DFT-r2SCAN run on Cu2NiSiSe4 (space group Fmm2) finished: minimum Si–Se interatomic distance = 2.30 Å, minimum Ni–Se interatomic distance = 2.38 Å, minimum Cu–Se interatomic distance = 2.39 Å